optB88-vdW run on PtIr(10-11) (No. 166), thickness t = 4.7 Å finished: E_vac − EF = 5.48 eV
TM run on Pd3Ta(100) (No. 11), thickness t = 9.5 Å finished: E_vac − EF = 4.83 eV
DFT (r2SCAN) run on PdPtZrMg(110) (No. 216), thickness t = 13.7 Å finished: E_vac − EF = 3.92 eV
DFT (LDA) run on Ni2CoMo3Si3(010) (No. 44), thickness t = 6.1 Å finished: E_vac − EF = 5.02 eV
DFT (r2SCAN) run on Nb2Ta2Hf(0001) (No. 166), thickness t = 9.5 Å finished: E_vac − EF = 3.99 eV
hybrid DFT (HSE06) run on Sn3Pd2Mg8(100) (No. 65), thickness t = 13.0 Å finished: E_vac − EF = 3.89 eV
DFT (r2SCAN) run on ZnCuTi4, thin (110)-oriented layer, thickness: approx. 10 Å (remark: doubtful: the cells may be in different spin or electronic states, so their differences needn't come from the stated change) finished: E_vac − EF = 4.14 eV
hybrid DFT (HSE06) run on Rh6Ta7(10-11) (No. 166), thickness t = 8.8 Å finished: E_vac − EF = 4.22 eV
N12 run on ordered Sn0.5Ge0.5Bi2Te4, lead substitutional on bismuth (site 2 of 2) in a sheet, site fraction 1/8 finished: E_vac − EF = 4.80 eV
r2SCAN+D3(BJ) run on bcc sodium(111), thickness t = 4.8 Å (remark: doubtful: the k-mesh, or the interpolation on it, may be too coarse) finished: E_vac − EF = 2.71 eV; vs observed: Na (Im-3m): work function = 2.75 eV (very pure sample)
hybrid DFT (HSE06) run on Ni5V(100) (No. 65), thickness t = 7.0 Å finished: E_vac − EF = 4.73 eV
DFT (r2SCAN) run on α-CV2(001), thickness t = 5.0 Å finished: E_vac − EF = 3.57 eV
DFT (PBEsol) run on eta-Sn4Au(001) (No. 68), thickness t = 9.8 Å finished: E_vac − EF = 4.39 eV
HISS run on ZnCu3Ni4(100) (No. 139), thickness t = 7.9 Å (remark: doubtful: the cells may be in different spin or electronic states, so their differences needn't come from the stated change) finished: E_vac − EF = 4.79 eV
DFT (PBEsol) run on ordered La2AsTe0.5S0.5(110) (No. 74), thickness t = 9.2 Å finished: E_vac − EF = 2.98 eV
hybrid DFT (HSE06) run on Al2CuAu4Mg(10-10) (No. 166), thickness t = 6.4 Å (remark: doubtful: the cells may differ in a second way, such as a distortion that only some of them made, so their differences needn't come from the stated change) finished: E_vac − EF = 4.44 eV